Simulation summary

Crystal, Space group, Method, Result
Zr3Ta2C5, R-3m, DFT (r2SCAN), field gradient Vzz (Ta) -5.43 ×10²¹ V/m²; field gradient's asymmetry (Ta) 0.00; quadrupole coupling size (Ta) 416 MHz; highest NQR line (Ta) 89.2 MHz
YMg₂Ni₂, "I4/mmm, No. 139", DFT (r2SCAN), bulk modulus 77 GPa
LaEuIr2B2N2, P4mm, DFT (r2SCAN), reflectance (450 nm) 34 %; reflectance (550 nm) 43 %; reflectance (633 nm) 45 %; reflectance (650 nm) 45 %
RbPuVCl₆, "P3̄1c, No. 163", r2SCAN+U, volume 32.5 Å³/atom
LaPdAu4, P-6m2, DFT (r2SCAN), plasma frequency 4.61 eV; rms Fermi velocity 6.16 ×10⁵ m/s; resistivity times mean free path 15.3 ×10⁻¹⁶ Ω m²; lowest plasma frequency 3.81 eV; highest plasma frequency 5.88 eV; resistivity times mean free path along best axis 10.2 ×10⁻¹⁶ Ω m²
Pd8AlGe2, Immm, DFT (r2SCAN), resistivity times mean free path along worst axis 17.8 ×10⁻¹⁶ Ω m²
NbNi₉Ga₂, "P4/mmm, No. 123", DFT (r2SCAN), field gradient Vzz (Nb) 1.92 ×10²¹ V/m²; field gradient's asymmetry (Nb) 0.00; quadrupole coupling size (Nb) 14.8 MHz; highest NQR line (Nb) 2.47 MHz; field gradient Vzz (Ga) 0.27 ×10²¹ V/m²; field gradient's asymmetry (Ga) 0.00
YbMg, Pm-3m, DFT (r2SCAN), states at Fermi level with spin-orbit coupling 2.03 per eV per atom
Mn13Fe2, P-1, DFT (r2SCAN), energy of formation 0.04 eV/atom
CuAg2Zn8, C2/m, DFT (r2SCAN), resistivity times mean free path along worst axis 12.1 ×10⁻¹⁶ Ω m²
A-type Eu2O3, P-3m1, DFT (r2SCAN), site moments (Eu) 5.95 μB
Cs₂Ge₃Cl₈, "C2/m, No. 12", r2SCAN+rVV10, electron density of states mass 3.8 m_e; effective density of conduction states at 300 K 1.9e+20 per cm³; distance to the next conduction band 0.32 eV; hole mass 5.4 m_e; hole density of states mass 9.0 m_e; effective density of valence states at 300 K 6.7e+20 per cm³
LaYGa₂O₆, "Pmc2₁, No. 26", DFT (r2SCAN), nearest neighbours (Ga–O) 1.95 Å; nearest neighbours (Y–O) 2.27 Å; nearest neighbours (La–O) 2.37 Å
Ca₃TeO₆, "R3̄, No. 148", r2SCAN shifted to the HSE06 gap, onset of direct absorption at 1 per μm 6.00 eV; theoretical onset above band gap 0.55 eV; onset of direct absorption at 10 per μm 6.32 eV; direct absorption at 589 nm 0.00 per μm; efficiency of an ideal solar cell 0.5 μm thick by direct absorption 0.0 %
La₆AmO₁₂, "R3̄, No. 148", DFT (r2SCAN), energy of formation -3.46 eV/atom
Ba₂SrAu₂, "P4/mbm, No. 127", DFT (r2SCAN), states at Fermi level with spin-orbit coupling 0.77 per eV per atom
LiCaMoF6, P42nm, r2SCAN+U, nearest neighbours (Mo–F) 2.07 Å; nearest neighbours (Li–F) 2.09 Å; nearest neighbours (Ca–F) 2.21 Å
SrZnPuO₅, "C2/c, No. 15", hybrid DFT (HSE06), theoretical least direct gap 2.50 eV
CoNi₃Ge₄, "Pm, No. 6", DFT (r2SCAN), permittivity at 633 nm (ε1) 5.4; permittivity at 633 nm (ε2) 23
C₁₂H₉Br₂O₄P, "Pc, No. 7", r2SCAN+rVV10, field gradient Vzz (P) -5.17 ×10²¹ V/m²; field gradient's asymmetry (P) 0.45
Ba₂Ni₄CuSi₄, "C2/m, No. 12", DFT (r2SCAN), elastic constant (C44) 43.1 GPa; elastic constant (C55) 29.9 GPa; elastic constant (C66) 20.9 GPa; elastic constant (C15) -4.1 GPa; elastic constant (C25) -12.0 GPa; elastic constant (C35) 6.7 GPa
BaPt₃P, "P4/nmm, No. 129", DFT (r2SCAN), field gradient Vzz (Ba) -3.22 ×10²¹ V/m²; field gradient's asymmetry (Ba) 0.00; quadrupole coupling size (Ba) 18.4 MHz; highest NQR line (Ba) 9.19 MHz; field gradient Vzz (P) 0.52 ×10²¹ V/m²; field gradient's asymmetry (P) 0.00
Mn4O7, P-1, r2SCAN+U, net moment 1.27 μB/atom
Y3Ni4P4, Immm, DFT (r2SCAN), resistivity times mean free path along worst axis 89.2 ×10⁻¹⁶ Ω m²
C₁₃H₁₄CuN₂O₆, "P1̄, No. 2", hybrid DFT (HSE06), theoretical least direct gap 2.39 eV
CsLiS, "P4/nmm, No. 129", r2SCAN+rVV10, volume 25.4 Å³/atom
TaPt₅Cu₂, "I4/mmm, No. 139", DFT (r2SCAN), mean interband ε2 from 800 to 2500 nm 42
C₁₀H₈AgN₃O₂, "P2/c, No. 13", r2SCAN+rVV10, elastic constant (C11) 23.7 GPa; elastic constant (C12) 13.3 GPa; elastic constant (C13) 21.8 GPa; elastic constant (C22) 17.0 GPa; elastic constant (C23) 21.5 GPa; elastic constant (C33) 133 GPa
Sc₇Te, "Cmcm, No. 63", DFT (r2SCAN), states at the Fermi level 0.97 per eV per atom
Rb₂WI₂Cl₄, "I4/mmm, No. 139", r2SCAN+U+rVV10, nearest neighbours (W–Cl) 2.38 Å; nearest neighbours (W–I) 2.80 Å; nearest neighbours (Rb–I) 3.69 Å
TlMoO₂(PO₄), "Fddd, No. 70", r2SCAN with spin–orbit coupling, valence spin splitting 0.00 meV; valence spin splitting coefficient α 0.00 eV Å; conduction spin splitting 0.00 meV; conduction spin splitting coefficient α 0.00 eV Å
BaCaAg₂Bi₂, "P3̄m1, No. 164", r2SCAN+rVV10, elastic constant (C11) 106 GPa; elastic constant (C12) 37.3 GPa; elastic constant (C13) 22.9 GPa; elastic constant (C33) 50.7 GPa; elastic constant (C44) 25.4 GPa; elastic constant (C14) 11.8 GPa